Simulation summary

Compound & System & Method & Remark & IR intensity per cell with the field normal to the surface [km/mol] \\
\hline
(101)-oriented alpha-cristobalite SiO$_2$ with 4.9 Q3 Si-OH surface sites per nm² & band of the O-H stretch of weakly hydrogen-bonded OH bonded to Si (one mode per cell) at the reacting site before the step O-HfCl3* + iPrOH → O-HfCl2(OiPr)* + HCl (earlier: HfCl4 binds at O-H and loses Cl as HCl), 1.6 nm² cell & DFT-PBEsol & not checked against measurements & 1.2 \\
otherwise H-passivated (110) surface of Si & band of the scissor of SiH2 bonded to C and Ge (one mode per cell) at the reacting site after the step SiH3CH3(g) → SiH2CH3* + H* (at two bonded surface atoms (bare Ge and bare Ge)), 1.3 nm² cell & rev-vdW-DF2 & not checked against measurements; the product may have lower forms & 0.3 \\